Calculated properties

r²SCAN gives Ta2Nb2Pt (Cm) a density of 14.19 g/cm³, a mean distance to the nearest neighbour of 2.807 Å, a lattice constant a of 10.11 Å, a lattice constant b of 3.401 Å, a lattice constant c of 7.145 Å and a β of the conventional cell of 134.9 °. GGA-PBEsol predicts that NbW3 (P4/mmm) (remark: without LO-TO splitting) has a highest zone-center phonon frequency of 263 cm-1. GGA-PBEsol gives In2AlAs3 (Cm) a lowest optical phonon at the zone centre (negative if imaginary) of 13.45 cm⁻¹. rVV10 predicts that GaBiIn2S6 (Cm) has a hole mass (harmonic mean over directions) of 0.840 m_e and a highest zone-centre vibration of the computed cell of 318.9 cm⁻¹.